r²SCAN gives the (111) surface of Sc2Ni21B6 in Fm-3m (slab: large) a ΔE_CH3* (r2SCAN) of 0.06 eV.

r²SCAN predicts that the rock-salt NZr(100) surface has a ΔE_CH3* (r2SCAN) of 0.17 eV.

r²SCAN predicts that Sr3Ni4Ge4 in Immm (remark: +0.33 eV on another face) has a ΔE_CH3* (r2SCAN) of 0.09 eV.

r²SCAN predicts that the CeNiSi2(010) surface in Cmcm (slab: large) has a ΔE_CH3* (r2SCAN) of 0.09 eV.